Calculated properties

Compound & Space group & System & Theory & Remark & Result \\
\hline
BaRuO3 & R-3m & - & r²SCAN & - & mean surface energy of the equilibrium shape 0.86 J/m²; flatness of the equilibrium shape 1; elongation of the equilibrium shape 1.91; formation energy of a 5 nm particle -1.926 eV per atom \\
tetragonal Nb$_5$Ge$_2$P & I4/mcm & face: (0 0 1) & r²SCAN & - & mean surface energy of the equilibrium shape 1.93 J/m²; share of the equilibrium shape on its main form of face 28 %; flatness of the equilibrium shape 1.14; elongation of the equilibrium shape 1; sphericity of the equilibrium shape 0.96; formation energy of a 5 nm particle -0.394 eV per atom \\
rhombohedral Ti$_8$In$_2$N$_9$ & R$\bar{3}$m & - & r²SCAN & - & mean surface energy of the equilibrium shape 0.71 J/m²; share of the equilibrium shape on its main form of face 68 %; flatness of the equilibrium shape 4.24; elongation of the equilibrium shape 1; sphericity of the equilibrium shape 0.63; formation energy of a 5 nm particle -1.536 eV per atom \\
cryolite-type CuNa$_3$F$_6$ & P2$_1$/c & - & r2SCAN+U & - & mean surface energy of the equilibrium shape 0.57 J/m²; share of the equilibrium shape on its main form of face 25 %; flatness of the equilibrium shape 1; elongation of the equilibrium shape 1.03; sphericity of the equilibrium shape 0.94; formation energy of a 5 nm particle -2.455 eV per atom \\
orthorhombic CaTe$_2$ & Pnnm & - & r2SCAN+rVV10 & - & mean surface energy of the equilibrium shape 0.43 J/m²; share of the equilibrium shape on its main form of face 46 %; flatness of the equilibrium shape 1.09; elongation of the equilibrium shape 1.12; sphericity of the equilibrium shape 0.92; formation energy of a 5 nm particle -1.028 eV per atom \\
hexagonal aluminum fluoride (AlF$_3$) & P6/mmm & - & r²SCAN & - & mean surface energy of the equilibrium shape 0.87 J/m²; share of the equilibrium shape on its main form of face 63 %; flatness of the equilibrium shape 1; elongation of the equilibrium shape 1.31; sphericity of the equilibrium shape 0.91; formation energy of a 5 nm particle -3.771 eV per atom \\
monoclinic GaInZn$_5$O$_8$ & P2/m & - & r²SCAN & - & mean surface energy of the equilibrium shape 0.69 J/m²; share of the equilibrium shape on its main form of face 58 %; flatness of the equilibrium shape 2.5; elongation of the equilibrium shape 1; sphericity of the equilibrium shape 0.75; formation energy of a 5 nm particle -1.671 eV per atom \\
tetragonal BeZr$_2$Ge$_3$Se & P4/nmm & - & r²SCAN & - & mean surface energy of the equilibrium shape 0.67 J/m²; share of the equilibrium shape on its main form of face 63 %; flatness of the equilibrium shape 3.69; elongation of the equilibrium shape 1; sphericity of the equilibrium shape 0.71; formation energy of a 5 nm particle -0.646 eV per atom \\
GaZrNbO6 & P321 & - & r²SCAN & with most of the surface rearranged & mean surface energy of the equilibrium shape 1.27 J/m²; flatness of the equilibrium shape 1; sphericity of the equilibrium shape 0.95; formation energy of a 5 nm particle -2.798 eV per atom \\
tetragonal Ta$_5$Ge$_3$ & P4mm & - & r²SCAN & - & mean surface energy of the equilibrium shape 1.40 J/m²; share of the equilibrium shape on its main form of face 52 %; flatness of the equilibrium shape 2.24; elongation of the equilibrium shape 1; sphericity of the equilibrium shape 0.78; formation energy of a 5 nm particle 0.034 eV per atom \\
tetragonal Zn$_4$PNCl$_2$ & I$\bar{4}$2m & face: (0 0 1) & r2SCAN+rVV10 & with most of the surface rearranged & mean surface energy of the equilibrium shape 0.51 J/m²; share of the equilibrium shape on its main form of face 64 %; flatness of the equilibrium shape 1; elongation of the equilibrium shape 1.02; sphericity of the equilibrium shape 0.84; formation energy of a 5 nm particle -0.548 eV per atom \\
tetragonal vanadium pentoxide (V$_2$O$_5$) & P4/n & - & r²SCAN & - & mean surface energy of the equilibrium shape 0.25 J/m²; share of the equilibrium shape on its main form of face 39 %; flatness of the equilibrium shape 2.71; elongation of the equilibrium shape 1; sphericity of the equilibrium shape 0.80; formation energy of a 5 nm particle -2.448 eV per atom \\
Sn4Se7 & R-3 & - & r2SCAN+rVV10 & - & mean surface energy of the equilibrium shape 0.29 J/m²; share of the equilibrium shape on its main form of face 47 %; flatness of the equilibrium shape 1.98; elongation of the equilibrium shape 1; formation energy of a 5 nm particle -0.345 eV per atom \\
tetragonal Fe$_4$BSb$_2$ & I4/mcm & - & r²SCAN & - & mean surface energy of the equilibrium shape 0.46 J/m²; share of the equilibrium shape on its main form of face 84 %; flatness of the equilibrium shape 1; elongation of the equilibrium shape 2.69; sphericity of the equilibrium shape 0.73; formation energy of a 5 nm particle 0.095 eV per atom \\
hexagonal Zr$_3$O & P6$_3$/mcm & - & r²SCAN & - & mean surface energy of the equilibrium shape 1.85 J/m²; flatness of the equilibrium shape 1; elongation of the equilibrium shape 1.07; sphericity of the equilibrium shape 0.96; formation energy of a 5 nm particle -1.177 eV per atom \\
tetragonal Ac$_2$O$_2$Te & I4/mmm & - & r²SCAN & - & mean surface energy of the equilibrium shape 0.70 J/m²; share of the equilibrium shape on its main form of face 74 %; flatness of the equilibrium shape 1.36; elongation of the equilibrium shape 1; sphericity of the equilibrium shape 0.89; formation energy of a 5 nm particle -3.138 eV per atom \\